Within GGA-PBEsol, Nb substituting for Zn in zinc-blende ZnSe [F-43m] (1 in 16) is found to have a net spin magnetic moment per cell of 2.926 μB and a maximum local spin moment of 1.607 μB. Hafnium on the lanthanum site in LiLa₂FeO₆ [R3̄] (sublattice concentration 1/8) was studied in GGA-PBEsol (remark: not the ground state), where its net spin magnetic moment per cell equals 11 μB and its maximum local spin moment equals 2.084 μB. Chromium on the tantalum site in tantalum(V) oxide (Ta₂O₅) [Cmmm] (sublattice concentration 1/8) was studied in WC, where its net spin magnetic moment per cell equals 1 μB and its maximum local spin moment equals 0.990 μB. Within r²SCAN, a neutral palladium self-interstitial in KGdPdO₃ [C2/m] (simulation box of 36 atoms) is found to have a net spin magnetic moment per cell of 42 μB and a maximum local spin moment of 6.746 μB. Within WC, a neutral Cd interstitial in Lu4PtCd [F-43m] (24-atom cell) is found to have a net spin magnetic moment per cell of 0.021 μB and a maximum local spin moment of 0.000 μB. Within SOGGA11, a neutral germanium vacancy defect in hafnium germanate (HfGeO₄) [P4/nbm] (simulation box of 48 atoms) is found to have a net spin magnetic moment per cell of 0.002 μB and a maximum local spin moment of 0.000 μB. Within HSE06, antimony on the bismuth site in FeBi₂O₆ [P4₂/mnm] (sublattice concentration 1/8) is found to have a net spin magnetic moment per cell of 10.91 μB and a maximum local spin moment of 3.472 μB. Phosphorus on the sulfur site (next to 6 Mg) in MgPbSSe [P6̄m2] (sublattice concentration 1/8) was studied in M08-SO, where its net spin magnetic moment per cell equals 1 μB and its maximum local spin moment equals 0.303 μB.